Simulation summary

formula  symmetry  method  remark  result
MgCd2ZnSe4  I-4  r2SCAN+rVV10  -  density 5.00 g/cm3; decomposition energy (negative if stable) 11 meV/atom; E_coh 3.04 eV per atom
In3Se2  R-3m  r2SCAN+rVV10  -  unscreened plasma frequency along a 3.87 eV; ω_p,b 3.87 eV; plasma frequency along the c axis 3.60 eV; intraband plasma frequency maximised over crystal directions 3.87 eV
GaAlO3  Pna21  r2SCAN  -  density 5.00 g/cm3; decomposition energy (negative if stable) 27 meV/atom; E_coh 5.66 eV per atom
SrTiTeO6  P312  HSE06  -  theoretical electronic band gap 4.39 eV
(111)-oriented Zr8O3N surface  P2/m  r2SCAN  -  surface energy 2.02 J/m^2
Sr2CuO3  Immm  HSE06  without scattering by spins  lattice thermal conductivity κ_a at 300 K (Boltzmann transport, HSE06 hybrid functional) 6.93 W/(m·K); lattice thermal conductivity along the b axis at 300 K from the Boltzmann transport equation with HSE06 9.59 W/(m·K); c-axis lattice thermal conductivity at 300 K from the Boltzmann transport equation with HSE06 8.18 W/(m·K); κ_L,avg (300 K, isotopically pure, BTE, HSE06) 8.27 W/(m·K); κ_L along the highest-κ_L direction (BTE, HSE06, 300 K) 9.59 W/(m·K)
AlSe  P63/mmc  HSE06  -  theoretical electronic band gap 1.91 eV
NdCu3Fe4O12  Im-3  r2SCAN+U  -  density 6.14 g/cm3; decomposition energy (negative if stable) 21 meV/atom